compound  system  theory  average bond distance between Ni and the carboxyl O of the ligand [Å]  ⟨r(Ni–N_amine)⟩ [Å]  mean bond length from Ni to the ligand's thioether S [Å]  mean nickel–oxygen distance for inner-sphere water ligands [Å]  hydrogen-bond number NHB (donor: solute, acceptor: outer waters)  count of accepted hydrogen bonds from outer-sphere water
[Ni(C₅H₁₀NO₂S)(H₂O)₃]⁺ dissolved in water  octahedral, triplet, ligand bound by 1 amine N, 1 carboxyl O and 1 thioether S; ligand, in any protonation state: L-methioninate  B3LYP-D4/C-PCM with 12 explicit outer waters  2.067  2.074  2.487  2.116  7  6